Computed values

[PBEsol at r²SCAN's lattice] wurtzite GaN (space group P63mc), F on N's site next to a vacancy of Ga, charge +1, Cs symmetry (remark: the ground state's spin is unsure): interatomic distance d_F–Ga from the defect F, averaged over 3 adjacent Ga atoms = 2.090 Å